First-principles data

With N12, we obtain for the (010) surface of VNiGe (P21/m) (12.1 Å film) a near-Fermi-level density of states (DOS, window half-width ≈ 0.2 eV) of 0.796 states/eV per atom. With r²SCAN+SOC, we obtain for a (11-20)-oriented Sc2SnN surface (P6_3/mmc) (slab thickness = 4.9 Å) a near-Fermi-level density of states (DOS, window half-width ≈ 0.2 eV) of 0.962 states/eV per atom. Calculations on a (0 1 0)-oriented PuNiC2 surface (Amm2) (slab thickness = 9.0 Å) with rVV10 yield a near-Fermi-level density of states (DOS, window half-width ≈ 0.2 eV) of 1.468 states/eV per atom, a spin polarization around the Fermi energy of 71.72 % and a maximum spin magnetic moment on a single atom of 4.828 μB. With PBEsol, we obtain for a (1 1 0)-oriented CrMnCoSi surface (F-43m) (slab thickness = 5.9 Å) (remark: doubtful) a near-Fermi-level density of states (DOS, window half-width ≈ 0.2 eV) of 0.990 states/eV per atom, a spin polarization around the Fermi energy of 17.99 % and a maximum spin magnetic moment on a single atom of 2.853 μB. Calculations on a (1 1 1)-oriented Rb2TaCl6 surface (Fm-3m) (slab thickness = 23.0 Å) with r²SCAN yield a near-Fermi-level density of states (DOS, window half-width ≈ 0.2 eV) of 1.123 states/eV per atom. With r²SCAN+D3(BJ)+SOC, we obtain for a (1 0 0)-oriented SrMgPt2Sn surface (I-4m2) (slab thickness = 4.3 Å) (remark: doubtful) a near-Fermi-level density of states (DOS, window half-width ≈ 0.2 eV) of 0.652 states/eV per atom. With PBEsol, we obtain for the (010) surface of TaWMo2 (Immm) (4.5 Å film) a near-Fermi-level density of states (DOS, window half-width ≈ 0.2 eV) of 1.298 states/eV per atom. Calculations on an ultrathin sheet of Au2SbF8 (C2/m) (N = 2 layers) with LDA yield a near-Fermi-level density of states (DOS, window half-width ≈ 0.2 eV) of 0.066 states/eV per atom. With SOGGA, we obtain for a (100)-oriented slab of Nb4SiBi2 (approximately 10 Å thick, indexed in the ordered unit cell, with Ta on the outermost Nb sites) a near-Fermi-level density of states (DOS, window half-width ≈ 0.2 eV) of 0.652 states/eV per atom. With HSE06, we obtain for a (1 1 0)-oriented monoclinic Pt3Si surface (slab thickness = 13.6 Å) a near-Fermi-level density of states (DOS, window half-width ≈ 0.2 eV) of 0.354 states/eV per atom. With r²SCAN+D3(BJ)+SOC, we obtain for a (11-20)-oriented Ir7Rh2 surface (P-31m) (slab thickness = 9.4 Å) a near-Fermi-level density of states (DOS, window half-width ≈ 0.2 eV) of 1.117 states/eV per atom. Calculations on HfTiMoPd (P4mm) with HSE06 yield a near-Fermi-level density of states (DOS, window half-width ≈ 0.2 eV) of 0.471 states/eV per atom and an average Fermi velocity of 5.382 10⁵ m/s.